Calculated properties

According to PBEsol on r2SCAN geometries, dissolved Co in cubic RuSi (space group Pm-3m) (chemical-potential range limited by precipitation of the pure elements or by vacancies forming spontaneously, without other compounds as competing phases) (remark: the same calculation in r2SCAN missed its lab check; a structure wasn't relaxed in its final electronic state; this route is in doubt) has an equilibrium activation energy of diffusion by Ru vacancies, from its most stable site (Ru-rich) of 5.11 eV and an equilibrium activation energy of diffusion by Ru vacancies, from its most stable site (Si-rich) of 4.19 eV. According to DD-PBE0 on HSE06 geometries, Os on Si's site in 4H-SiC (space group P63mc) (4H polytype, charge -1, spin 1/2, on the hexagonal site of Si, about Cs symmetry, nucleus: Si with 4 C at 1.85 to 1.90 Å, 3.09 Å from the atom with the most spin, mean of 2 alike) (remark: the isotropic part lacks core polarization) has an isotropic ²⁹Si hyperfine coupling a of -19.2 MHz and an axial ²⁹Si hyperfine coupling b (A∥ = a + 2b) of -1.40 MHz. At the level of a mean-field microkinetic model on RPBE//rev-vdW-DF2 (worse than guessing on published processes), thermal-mode ALD Co on Co(0001) (precursor: Co(CH2CHCH2)(CO)3, co-reactant: O3) (doses: 10 Pa for 2 s then 100 Pa for 10 s, with 5 s purges) (remark: this model missed its lab check; the growth of metal is probably false, as such processes give oxides; the model has no sink for the precursor's carbon, so any that stays limits growth; saturation is unsure, as dense layers rebuild the surface) shows a lowest temperature of the ALD window (scanned from 50 to 400 °C) of 175 °C. At the RPBE//rev-vdW-DF2 level, the reaction Cu(hfac)(cod)(g) + 3 Al(CH3)3(g) → CuAl2(s) + Al(hfac)(CH3)2(g) + cod(g) + 7/8 CH3CCH(g) + 35/8 CH4(g) (cod: 1,5-cyclooctadiene, hfac: hexafluoroacetylacetonate) (remark: this method missed its lab check, putting depositions too far uphill) shows an electronic reaction energy of -2.98 eV, a reaction free energy with each gas at 1 bar (200 °C) of -4.33 eV, a reaction free energy with each gas at 1 bar (300 °C) of -4.61 eV and a reaction free energy with each gas at 1 bar (400 °C) of -4.88 eV. At the rev-vdW-DF2 level, the reaction CHCHCCHC* → CHCHCCH* + C* on Al-terminated NiAl(100) shows a C-C distance in the transition state (breaking bond) of 2.17 Å, a magnitude of the transition state's imaginary frequency (rigid slab) of 80 cm-1, a net Bader charge on the adsorbate in the transition state of -5.04 e and a zero-point correction to the forward barrier of -0.07 eV. At the B3LYP-D4/C-PCM level, the second intermediate of aqueous Cd-Te bond oxidation by Br2 in the CdTe cluster model Cd(OH)(H2O)2-TeH (3 further explicit waters, etchant at 1 mol/L, multistep oxidation; at this point: with the bond whole and no new group other than water on the metal after the oxidant has split) shows a Cd-Te distance (bond to the leaving group) of 3.062 Å. At the optB86b-vdW on r2SCAN geometries level, an indium-for-osmium substitution in cubic OsAl (space group Pm-3m) (chemical-potential range limited by precipitation of the pure elements or by vacancies forming spontaneously, without other compounds as competing phases) (remark: not checked against measurements) shows a solution energy (Os-rich, In from bulk In) of 1.24 eV and a solution energy (Al-rich, In from bulk In) of 0.50 eV. According to r2SCAN, GaAs (F-43m) with F on 6.25% of the As sites (1.4×10²¹ cm⁻³) (host at its undoped r2SCAN lattice constants, regularly spaced neutral dopants with local mm2 symmetry, without spin-orbit effects) (remark: not checked against measurements; the host is distorted throughout the cell) has an energy of the conduction valley at L relative to the band edge (undoped host) of 0.411 eV and a change on doping in the energy of the conduction valley at L relative to the band edge of -0.215 eV. According to rev-vdW-DF2, the reaction Al(CH3CH(CH2)CH3)(Cp)* → Al(CH3CH(CH2)CH3)* + (Cp)* on Al/Cu-terminated η2-CuAl(001) (axes b < c < a) has a Al-C distance in the transition state (breaking bond) of 3.11 Å, a magnitude of the transition state's imaginary frequency (rigid slab) of 31 cm-1 and a zero-point correction to the forward barrier of -0.04 eV. At the PBEsol on r2SCAN geometries level, antimony diffusing by the vacancy mechanism in trigonal Nb2N (space group P-31m) (on the Nb sublattice, in a pair with one Nb vacancy) (remark: not checked against measurements; activation energies built on it missed their lab check) shows a migration barrier (within the (001) plane) of 4.02 eV, a upper bound on the migration barrier (in all three dimensions) of 4.35 eV and a top of the highest hop in which the guest moves (above the lowest guest-vacancy pair) of 4.15 eV. According to DD-r2SCAN, an oxygen vacancy next to a silicon-for-zinc substitution in zincite (ZnO) (net magnetization 1 μB (q = +3), 0 μB (q = +2)) (remark: one charge is never the lowest (negative U); the pair isn't bound at some charges; from an extrapolated curve; such barriers missed their lab check, and real ones can be far lower) has a classical capture barrier from the configuration-coordinate curves (electron capture at charge +3) of 0.14 eV. According to r2SCAN-D4/SMD//B3LYP-D4, Ge-O bond breaking in the cluster Ge(GeH3)(OH)2-OGeH3, modelling the native oxide of germanium, by H3PO4 in aqueous solution (plus 3 explicit H2O, etchant conc. 1 M, proceeding associatively) (remark: this method missed its lab check) has a Gibbs energy barrier at 25 °C (largest rise from the reactants or any minimum reached first) of 41.1 kJ/mol and a log10 of the Eyring rate per bond in s⁻¹ (25 °C, 1 mol/L of etchant) of 5.6. According to HSE06 on r2SCAN geometries, a Ga atom (bonded to 4 O; 3.44 Å from the defect) at an O vacancy with one H 2.2 Å away (charge -1; as H on metal; the missing O was bonded to 1 Ga and 3 Zn; the metals nearest to the vacant site are Zn at 1.5 Å, Zn at 1.9 Å, Zn at 2.1 Å, Ga at 2.3 Å and Ga at 3.4 Å) in a-Ga-Zn-O (cation ratio Ga:Zn = 1:1) (remark: such values missed their lab check; a learned potential made the glass; the structure isn't a minimum in HSE06; metals trap two of the electrons) has a quadrupole coupling C_Q of ⁷¹Ga of 17.6 MHz. At the HSE06-D3(BJ)//r2SCAN+rVV10 level, the reaction N-H* + SiH3(NiPr2) → N-SiH3* + HNiPr2 (first ligand exchange) on GaN(10-10), with one NH2 on each top Ga and one H on each top N (0.99 nm² cell) (remark: not checked against measurements) shows an adsorption energy before reaction (negative if bound) of -0.69 eV, a reaction energy (from the separated reactants to the separated products) of -0.27 eV, a reaction energy (from the separated reactants to the separated products, at the best site found) of -0.42 eV, a reaction energy (from the separated reactants to the adsorbed products, before desorption) of -0.59 eV and a desorption energy of the gaseous product of 0.32 eV. At the RPBE ΔSCF on r2SCAN+rVV10 geometries level, a C atom (bonded to H and 2 C, and to Ta of the surface; C-C 1.37 to 1.48 Å, C-surface Ta 2.82 Å; one of 4 alike) of intact adsorbed benzene on bare, distorted (100) surface of cubic TaN (at a coverage of 0.65/nm²) (remark: not checked against measurements; the thin slab distorts; the surface is metastable, as it has a lower form; the slab is probably too thin, so it may be 0.4 eV off) shows a core-level C 1s binding-energy shift (relative to C bonded to H and 2 C in gaseous C6H6, after adding the adsorbate-free surface's work function) of -2.51 eV. At the optB88-vdW on rev-vdW-DF2 geometries level, an ordered monolayer of the carboxylic acid C7H6O2 (R-COOH → RCOO* + H*, R = phenyl, H* on a surface anion) on rutile TiO2, clean (110) surface (surface density 2.61 molecules per nm², 1 in each cell) (remark: this kind of calculation missed its lab check; sensitive to the slab's thickness; such changes were mostly too negative) shows a change in work function on coating (the step in the vacuum level, with no band bending) of -1.83 eV.